Computed values

crystal	space group	method	result
Sr2NbVO6	I4/m	r2SCAN+U	average volume per atom 12.4 Å3/atom
Ca2PdZn2	C2/c	r2SCAN meta-GGA	orbital-resolved DOS at EF for Ca 3d (eV⁻¹ per Ca atom) 0.56; orbital-resolved DOS at EF for Pd 4d (eV⁻¹ per Pd atom) 0.12; orbital-resolved DOS at EF for Zn 3d (eV⁻¹ per Zn atom) 0.007
CaP7	P21/c	r2SCAN meta-GGA	rigidity modulus 28.3 GPa; elastic modulus (E) 70.3 GPa; Poisson ratio 0.24; mass density 2.59 g cm⁻³; hydrostatic bulk modulus 43.3 GPa; universal anisotropy 1.5
Mn(H2PO2)2	R-3	r2SCAN meta-GGA	number of electrons in occupied 2p states per O atom 5.1; band center ε_2p − E_VBM of occupied O states -4.50 eV
CeYCu2O2Te2	P4mm	r2SCAN meta-GGA	density-of-states mass of conduction electrons 2.1 m0; effective density of states in the conduction band at 300 K 7.8e+19 per cm³; energy offset of the next same-spin conduction band 0.14 eV; hole effective mass 45 m0; effective hole mass for density of states calculations 15 m0; valence band effective density of states Nv at 300 K 1.5e+21 per cm³
CaPd9Sn2	P4/mmm	r2SCAN meta-GGA	absorptive part of the interband relative permittivity at 3 eV 11; absorptive part of the interband relative permittivity at 5 eV 6.3
gadolinium nickelate	R-3c	r2SCAN+U	nearest-neighbour Ni–O distance 1.94 Å; nearest-neighbour Gd–O distance 2.27 Å
Ta5Nb6Rh	Cmmm	r2SCAN meta-GGA	E_f -0.10 eV atom⁻¹
BaSnS2	Pnma	r2SCAN+rVV10 shifted to the HSE06 gap	refractive index along the a axis at 589 nm 2.98; refractive index along the b axis at 589 nm 2.87; refractive index nc at 589 nm 2.92
Y4CuS3	Cmmm	r2SCAN meta-GGA	mean Bader effective charge QB of Y 1.71 e; mean Bader effective charge QB of Cu -1.93 e; mean Bader effective charge QB of S -1.64 e
Mg2CuGa8	P4/mmm	r2SCAN meta-GGA	absorptive part of the interband relative permittivity at 3 eV 9.4; absorptive part of the interband relative permittivity at 5 eV 2.6
TiAu4Al	Cmmm	r2SCAN meta-GGA	orbital-resolved DOS at EF for Ti 3d (eV⁻¹ per Ti atom) 0.78; orbital-resolved DOS at EF for Au 5d (eV⁻¹ per Au atom) 0.042; orbital-resolved DOS at EF for Al 3p (eV⁻¹ per Al atom) 0.10